{"compound": "amorphous SiO2 with 4.1 OH per nm²", "system": "C atom (in a molecule with no bond to the surface; bonded to 3 H and C; one of 3 alike) of intact adsorbed NEt3, coverage 0.69 per nm²", "method": "PBEsol ΔSCF on r²SCAN+rVV10 geometries", "remark": "its lab check passed, but had no case like this; one small patch, and a learned potential made the glass; the surface is metastable, as it has a lower form; at best metastable, as a reacted form is lower", "core-level C 1s binding energy (from the vacuum level of the adsorbate-free surface, calibrated to one measured line) [eV]": 290.34}